[r²SCAN] Ti6C4As in Cmcm, no. 63: formation energy = -1.0 eV per atom
[r²SCAN] BaY4Si5O17 in P21/m, no. 11: density = 4.16 g/cm³, energy above competing phases = 0 meV/atom, cohesive energy = 6.81 eV/atom
[r²SCAN] Sc2GaP in Cmcm, no. 63: volume = 19 Å³ per atom
[r²SCAN] TaNb12In3 in Pmmm, no. 47: density = 9.15 g/cm³, energy above competing phases = 4 meV/atom, cohesive energy = 5.84 eV/atom, states at Fermi level = 1.08 per eV per atom
[r²SCAN+rVV10, with independent particles] Ni6Sn2Sb in I4mm, no. 107: film's extinction coefficient k at 365 nm = 2.18, film's refractive index n at 365 nm = 2.28
[HSE] K2HgSnSe4 in I-42m: calculated least direct gap = 2.47 eV
[r²SCAN+rVV10] MgZnS2 in Pna21, no. 33: density = 3.05 g/cm³, energy above competing phases = 38 meV/atom, cohesive energy = 3.71 eV/atom
[r²SCAN] ZnIn2GeN4 in Pmn21, temperature: 300: lattice thermal conductivity along c at 300 K by the Boltzmann equation in r2SCAN = 36.83 W/(m K)